Simulation summary

[RPBE-D3//r2SCAN+rVV10] benzaldehyde adsorbed on amorphous Si3N4 with 4.3 NH2 and 4.3 NH per nm², coverage 0.86 per nm², intact (remark: not checked against measurements; one small patch, and a learned potential made the glass; the surface is metastable, as it has a lower form; at best metastable, as a reacted form is lower in r2SCAN+rVV10): adsorption energy (negative if bound) = -0.79 eV
[ωB97M-V//r2SCAN+rVV10] NH2 on the α-cristobalite SiO2(101) facet with 4.9 F atoms per nm², non-dissociative adsorption, θ = 0.61 nm⁻² (remark: not checked against measurements): adsorption energy (negative if bound) = -0.29 eV